compound; case; method; remark; ΔE_IS vs. DB⁰ + NH3(g) [eV]; apparent activation energy relative to the separated neutral dangling bond and gas-phase NH3 [eV]; formation energy of the final state from the neutral dangling bond and gas-phase NH3 [eV]
a Ge dangling bond (backed by three Ge) near the interface of GeO2 on Ge(001); 1.5 Å into the Ge from interface 2, total charge 0, reaction: Ge• + NH3 → Ge-NH2 + H; HSE06; "one path at one site in one model; the bonds that change differ from those named; the released atom ends up bonded, not free; an end point may not be fully relaxed; may include a change elsewhere in the stack; not checked against measurements"; 0.11; 1.54; 0.42